* Mg2Hg2OF6 (Fd-3m): DFT-r2SCAN bulk modulus B 110 GPa
* LuPaO4 (P4/mmm): DFT-r2SCAN bulk modulus B 218 GPa
* CaLaAlO4 (Cmcm): DFT-r2SCAN bulk modulus B 168 GPa
* La2GaN3 (C2/c): DFT-r2SCAN bulk modulus B 132 GPa